{"formula": "BaPdO2", "sg": "P4/mmm", "xc": "r²SCAN", "Re ε_r at 633 nm wavelength": 3.2, "imaginary part of the dielectric constant at a wavelength of 633 nm": 1.4}
{"formula": "Sc5O6", "sg": "C2/m", "xc": "r²SCAN", "Re ε_r at 633 nm wavelength": -5.0, "imaginary part of the dielectric constant at a wavelength of 633 nm": 2.1}
{"formula": "Ti3Mo2Pt", "sg": "Cmmm", "xc": "r²SCAN", "Re ε_r at 633 nm wavelength": -3.4, "imaginary part of the dielectric constant at a wavelength of 633 nm": 26}
{"formula": "Ga2Hf5N3", "sg": "R-3m", "xc": "r²SCAN", "Re ε_r at 633 nm wavelength": 4.5, "imaginary part of the dielectric constant at a wavelength of 633 nm": 26}
{"formula": "Mg7Au2Sn", "sg": "I4/mmm", "xc": "r²SCAN", "Re ε_r at 633 nm wavelength": -2.4, "imaginary part of the dielectric constant at a wavelength of 633 nm": 26}
{"formula": "LaYBiAs", "sg": "R3m", "xc": "r2SCAN+rVV10", "Re ε_r at 633 nm wavelength": 7.6, "imaginary part of the dielectric constant at a wavelength of 633 nm": 9.1}
{"formula": "BaPd2Ag", "sg": "R-3m", "xc": "r²SCAN", "Re ε_r at 633 nm wavelength": 0.95, "imaginary part of the dielectric constant at a wavelength of 633 nm": 8.1}
{"formula": "L21 Ni2NbSn", "xc": "r²SCAN", "Re ε_r at 633 nm wavelength": 14, "imaginary part of the dielectric constant at a wavelength of 633 nm": 14}
{"formula": "YCo3", "sg": "R-3m", "xc": "r²SCAN", "Re ε_r at 633 nm wavelength": -2.4, "imaginary part of the dielectric constant at a wavelength of 633 nm": 25}
{"formula": "YMg4Cu2", "sg": "Cmmm", "xc": "r²SCAN", "Re ε_r at 633 nm wavelength": -12, "imaginary part of the dielectric constant at a wavelength of 633 nm": 14}
{"formula": "Mg2Rh2Al", "sg": "P4/mbm", "xc": "r²SCAN", "Re ε_r at 633 nm wavelength": 1.9, "imaginary part of the dielectric constant at a wavelength of 633 nm": 15}
{"formula": "Y3Rh4", "sg": "R-3", "xc": "r²SCAN", "Re ε_r at 633 nm wavelength": -0.96, "imaginary part of the dielectric constant at a wavelength of 633 nm": 17}
{"formula": "BaAg3Sn", "sg": "I4mm", "xc": "r²SCAN", "Re ε_r at 633 nm wavelength": -1.7, "imaginary part of the dielectric constant at a wavelength of 633 nm": 21}
{"formula": "BaCa2LaIr", "sg": "P4/mmm", "xc": "r²SCAN", "Re ε_r at 633 nm wavelength": 1.5, "imaginary part of the dielectric constant at a wavelength of 633 nm": 14}
{"formula": "Pd5In2Sb", "sg": "I4/mmm", "xc": "r²SCAN", "Re ε_r at 633 nm wavelength": -6.1, "imaginary part of the dielectric constant at a wavelength of 633 nm": 12}
{"formula": "BaSrCuGe", "sg": "R3m", "xc": "r2SCAN+rVV10", "Re ε_r at 633 nm wavelength": 0.39, "imaginary part of the dielectric constant at a wavelength of 633 nm": 8.7}
{"formula": "Ba2LaAg6", "sg": "P6/mmm", "xc": "r²SCAN", "Re ε_r at 633 nm wavelength": -5.9, "imaginary part of the dielectric constant at a wavelength of 633 nm": 12}
{"formula": "YMg2In", "sg": "F-43m", "xc": "r²SCAN", "Re ε_r at 633 nm wavelength": 7.1, "imaginary part of the dielectric constant at a wavelength of 633 nm": 31}
{"formula": "Dy3Zn11", "sg": "Immm", "xc": "r²SCAN", "Re ε_r at 633 nm wavelength": -9.3, "imaginary part of the dielectric constant at a wavelength of 633 nm": 21}
{"formula": "Zr5Al2C3", "sg": "R-3m", "xc": "r²SCAN", "Re ε_r at 633 nm wavelength": 3.6, "imaginary part of the dielectric constant at a wavelength of 633 nm": 14}
{"formula": "CaMg2Pd3", "sg": "P4/mmm", "xc": "r²SCAN", "Re ε_r at 633 nm wavelength": -9.5, "imaginary part of the dielectric constant at a wavelength of 633 nm": 9.5}
{"formula": "Sc2IrGa5", "sg": "I4/mmm", "xc": "r²SCAN", "Re ε_r at 633 nm wavelength": -1.4, "imaginary part of the dielectric constant at a wavelength of 633 nm": 24}
{"formula": "Sr3Ir4Al4", "sg": "I-43m", "xc": "r²SCAN", "Re ε_r at 633 nm wavelength": -4.3, "imaginary part of the dielectric constant at a wavelength of 633 nm": 8.5}
{"formula": "Y4Au3Si", "sg": "Pmm2", "xc": "r²SCAN", "Re ε_r at 633 nm wavelength": -4.5, "imaginary part of the dielectric constant at a wavelength of 633 nm": 13}
{"formula": "BaCaAgZn", "sg": "F-43m", "xc": "r²SCAN", "Re ε_r at 633 nm wavelength": -2.6, "imaginary part of the dielectric constant at a wavelength of 633 nm": 8.0}
{"formula": "Cu6ZnO8", "sg": "Fm-3m", "xc": "r²SCAN", "Re ε_r at 633 nm wavelength": 4.1, "imaginary part of the dielectric constant at a wavelength of 633 nm": 5.8}
{"formula": "ScHfZnIn", "sg": "P4mm", "xc": "r²SCAN", "Re ε_r at 633 nm wavelength": 0.17, "imaginary part of the dielectric constant at a wavelength of 633 nm": 18}
{"formula": "VMo4", "sg": "R-3m", "xc": "r²SCAN", "Re ε_r at 633 nm wavelength": -0.70, "imaginary part of the dielectric constant at a wavelength of 633 nm": 30}
{"formula": "CaZrTiIr2", "sg": "I-4m2", "xc": "r²SCAN", "Re ε_r at 633 nm wavelength": 4.7, "imaginary part of the dielectric constant at a wavelength of 633 nm": 14}
{"formula": "Mg8PtIn2", "sg": "Immm", "xc": "r²SCAN", "Re ε_r at 633 nm wavelength": -16, "imaginary part of the dielectric constant at a wavelength of 633 nm": 36}
{"formula": "Sc2HfIr3", "sg": "P4/mmm", "xc": "r²SCAN", "Re ε_r at 633 nm wavelength": -4.2, "imaginary part of the dielectric constant at a wavelength of 633 nm": 15}
{"formula": "NiPd3", "sg": "Pmm2", "xc": "r²SCAN", "Re ε_r at 633 nm wavelength": -12, "imaginary part of the dielectric constant at a wavelength of 633 nm": 20}